First-principles data

formula	space group	case	functional	remark	result
AgZn2AlS4	#121	conduction-band electrons	HSE06 + SOC	-	S (900 K, doping 1e+18 cm⁻³) -445 μV K⁻¹; S (900 K, doping 1e+19 cm⁻³) -252 μV K⁻¹; S (900 K, doping 1e+20 cm⁻³) -95 μV K⁻¹
tetragonal LaBiOS2	-	-	r²SCAN + SOC	The undoped crystal's own electrons and holes change the coefficient by 10 μV/K or more up to 10¹⁸ per cm³ at 600 K and up to 10¹⁹ at 900 K, and the second set's often at heavier doping and lower temperature too. Those values, of which some even have their sign reversed, hang on the gap, and on giving electrons and holes the same relaxation time. r2SCAN usually makes a gap too narrow. HSE06 gives these bands a gap of 0.68 eV	Seebeck coefficient α at 300 K without doping -200 μV K⁻¹; Seebeck coefficient α at 600 K without doping -134 μV K⁻¹; Seebeck coefficient α at 900 K without doping -128 μV K⁻¹
SnGe3S4	Pm	-	r²SCAN and r²SCAN+rVV10	signs depend on the cell's orientation	r33^el 0.41 pm/V; r13^el 0.35 pm/V; r11^el -0.99 pm/V; r51^el 0.34 pm/V; r62^el -1.27 pm/V; r53^el -0.09 pm/V
CuMn2InSe4	#121	300 K	r²SCAN+rVV10	-	median free path ℓ of the phonons that carry heat 100 nm; median group velocity of heat-carrying phonons 1.9 km/s; median τ of heat-carrying phonons 49 ps
boron subphosphide	#166	600 K	r2SCAN meta-GGA	-	median free path ℓ of the phonons that carry heat 140 nm; median group velocity of heat-carrying phonons 7.8 km/s; median τ of heat-carrying phonons 18 ps
dorallcharite (TlFe3(SO4)2(OH)6)	-	-	r²SCAN+U	-	F_vib including zero-point energy at 50 K 133 meV atom⁻¹; F_vib including zero-point energy at 100 K 132 meV atom⁻¹; F_vib including zero-point energy at 200 K 124 meV atom⁻¹; F_vib including zero-point energy at 298 K 110 meV atom⁻¹; F_vib including zero-point energy at 600 K 39 meV atom⁻¹; F_vib including zero-point energy at 1000 K -103 meV atom⁻¹
La15GdO24	#5	600 K	r2SCAN meta-GGA	-	intragranular κ_lat along the a axis (grain size 100 nm) 2.3 W/mK; lattice thermal conductivity along the b axis within a single 100 nm grain 2.4 W/mK; κ_L along c in a single 100 nm grain 2.4 W/mK
SrCa2BiN	P4/mmm	-	r²SCAN+rVV10	-	Sr-projected mean phonon frequency 128 cm⁻¹; Ca-projected mean phonon frequency 169 cm⁻¹; Bi-projected mean phonon frequency 70 cm⁻¹; N-projected mean phonon frequency 351 cm⁻¹
hexagonal nickel nitride	-	-	r2SCAN meta-GGA	-	plasma energy ħω_p 3.0 eV; r.m.s. band velocity at the Fermi level 0.24 ×10⁶ m/s; Allen–Dynes logarithmically averaged phonon energy 23 meV; coupling-weighted RMS phonon energy 34 meV; λ⟨ω²⟩ 350 meV²; phonon energy ħω where cumulative λ(ω) reaches λ/2 20 meV
Sc3AlO6	#148	-	r2SCAN meta-GGA	-	electronic dielectric constant 4.01; lattice contribution to the permittivity ε_latt 9.16; refractive index (RI) 2.00; birefringence magnitude 0.013; normal-incidence reflectance below the band gap 0.111; electronic dipole polarizability 13.1 Å³ per formula unit
Sc2GeS4	#62	-	r2SCAN meta-GGA	-	Sc root mean square displacement (1D RMSD) at 298 K 0.105 Å; Ge root mean square displacement (1D RMSD) at 298 K 0.167 Å; S root mean square displacement (1D RMSD) at 298 K 0.107 Å
NaCl·2H2O	#14	-	r²SCAN+rVV10	-	rms vibrational amplitude of Na in the a direction at 298 K 0.167 Å; b-axis RMS displacement of Na at 298 K 0.154 Å; Na c-axis RMS displacement at 298 K 0.155 Å; rms vibrational amplitude of O in the a direction at 298 K 0.172 Å; b-axis RMS displacement of O at 298 K 0.171 Å; O c-axis RMS displacement at 298 K 0.174 Å